compound & space group & method & result \\
\hline
MgV4O8F4 & P1 & r2SCAN+U & energy above the convex hull 94 meV per atom; ρ_calc 3.40 g cm⁻³ \\
CsTlPbBi2 & I-4m2 & r2SCAN+rVV10 & DOS at the Fermi level 0.29 per eV per atom \\